Hf-Ti-In compound Hf3Ti3In2 (Pmmm) by r2SCAN -> N_5d(EF) of Hf in states/(eV·Hf atom) 0.72, N_3d(EF) of Ti in states/(eV·Ti atom) 0.84, N_5s(EF) of In in states/(eV·In atom) 0.007, N_5p(EF) of In in states/(eV·In atom) 0.16
TiTaF (Cm) by r2SCAN+rVV10 -> average imaginary part of the interband relative permittivity (800–2500 nm) 29